[HSE06] Mg₃N₂(011̄2) surface (space group R3̄c), terminated by Mg over N, from the bulk band edges: ionization energy = 4.72 eV
[r2SCAN] half-Heusler TiIrSb(110) surface, terminated by TiIrSb over TiIrSb: filled surface states above valence top = 0.13 eV, empty surface states below conduction bottom = 0.64 eV, tensile surface stress averaged over directions = 1.9 N/m
[r2SCAN] Ca₂Pd₅Cu₂In (space group P4/mbm), dilute Zr dopant (remark: it replaces Ca; with a chemical potential of -1.31 eV for the replaced atom): heat of solution from its element = -1.02 eV
[r2SCAN] α-quartz GeO₂ (space group P3₁21), migration of the C_O–V_O pair, charge state 0, unpaired electrons: 2: migration barrier (in all three dimensions) = 2.63 eV, top of the highest hop in which the guest moves = 2.40 eV